* CsTaV2O8 (space group P21/m): DFT-r2SCAN conduction-band density-of-states effective mass 6.0 m_e, effective density of states for electrons at T = 300 K 3.7e+20 cm⁻³, splitting between the lowest and second-lowest conduction bands 0.00 eV, m_h 12 m_e, effective hole mass for density of states calculations 11 m_e, effective density of states for holes at T = 300 K 8.9e+20 cm⁻³
* AcO(NO3) (space group Pmmn, no. 59): DFT-r2SCAN conduction-band density-of-states effective mass 10 m_e, effective density of states for electrons at T = 300 K 8.2e+20 cm⁻³, splitting between the lowest and second-lowest conduction bands 0.54 eV, m_h 2.8 m_e, effective hole mass for density of states calculations 3.2 m_e, effective density of states for holes at T = 300 K 1.4e+20 cm⁻³
* Rb2CaEuP2 (space group P-4m2, no. 115): r2SCAN+rVV10 conduction-band density-of-states effective mass 0.47 m_e, effective density of states for electrons at T = 300 K 8.2e+18 cm⁻³, E(next same-spin CB) − E(lowest CB) 0.10 eV, energy separation to the next valence band of the same spin 0.00 eV
* NaIrTl2H6 (space group P-3m1, no. 164): DFT-r2SCAN conduction-band density-of-states effective mass 1.8 m_e, effective density of states for electrons at T = 300 K 6.1e+19 cm⁻³, splitting between the lowest and second-lowest conduction bands 1.28 eV, m_h 2.9 m_e, effective hole mass for density of states calculations 8.1 m_e, effective density of states for holes at T = 300 K 5.8e+20 cm⁻³
* Ba4In6O13 (space group Iba2, no. 45): DFT-r2SCAN conduction-band density-of-states effective mass 0.29 m_e, effective density of states for electrons at T = 300 K 3.8e+18 cm⁻³, splitting between the lowest and second-lowest conduction bands 1.45 eV, m_h 0.69 m_e, effective hole mass for density of states calculations 1.5 m_e, effective density of states for holes at T = 300 K 4.6e+19 cm⁻³
* Ba2CuAgSb2 (space group P-6m2, no. 187): r2SCAN+rVV10 conduction-band density-of-states effective mass 1.8 m_e, effective density of states for electrons at T = 300 K 6.1e+19 cm⁻³, splitting between the lowest and second-lowest conduction bands 0.00 eV, m_h 0.17 m_e, effective hole mass for density of states calculations 0.33 m_e, effective density of states for holes at T = 300 K 4.8e+18 cm⁻³
* C8H10Br2MnN4O2 (space group C2/c): r2SCAN+rVV10 conduction-band density-of-states effective mass 7.3 m_e, effective density of states for electrons at T = 300 K 5e+20 cm⁻³, E(next same-spin CB) − E(lowest CB) 0.07 eV, effective hole mass for density of states calculations 16 m_e, effective density of states for holes at T = 300 K 1.7e+21 cm⁻³, energy separation to the next valence band of the same spin 0.16 eV
* Rb3Bi3NpS8 (space group R-3m, no. 166): r2SCAN+rVV10 conduction-band density-of-states effective mass 12 m_e, effective density of states for electrons at T = 300 K 1.1e+21 cm⁻³, E(next same-spin CB) − E(lowest CB) 0.00 eV, m_h 1.7 m_e, effective hole mass for density of states calculations 1.8 m_e, effective density of states for holes at T = 300 K 6e+19 cm⁻³
* Cs2NiF5 (space group P4/mmm, no. 123): r2SCAN+U conduction-band density-of-states effective mass 16 m_e, effective density of states for electrons at T = 300 K 1.6e+21 cm⁻³, E(next same-spin CB) − E(lowest CB) 1.47 eV, m_h 1.9 m_e, effective hole mass for density of states calculations 10 m_e, effective density of states for holes at T = 300 K 8e+20 cm⁻³
* C12H12BF2N3O (space group P-1, no. 2): r2SCAN+rVV10 conduction-band density-of-states effective mass 5.3 m_e, effective density of states for electrons at T = 300 K 3e+20 cm⁻³, splitting between the lowest and second-lowest conduction bands 0.11 eV, m_h 5.9 m_e, effective hole mass for density of states calculations 6.3 m_e, effective density of states for holes at T = 300 K 4e+20 cm⁻³
* AgPuS2 (space group P21/m, no. 11): DFT-r2SCAN conduction-band density-of-states effective mass 9.3 m_e, effective density of states for electrons at T = 300 K 7.1e+20 cm⁻³, E(next same-spin CB) − E(lowest CB) 0.00 eV, m_h 9.2 m_e, effective hole mass for density of states calculations 8.3 m_e, effective density of states for holes at T = 300 K 6e+20 cm⁻³
* Bi2CuSbS5 (space group Cmc21): DFT-r2SCAN conduction-band density-of-states effective mass 0.69 m_e, effective density of states for electrons at T = 300 K 1.4e+19 cm⁻³, splitting between the lowest and second-lowest conduction bands 0.25 eV, m_h 1.4 m_e, effective hole mass for density of states calculations 2.3 m_e, effective density of states for holes at T = 300 K 8.9e+19 cm⁻³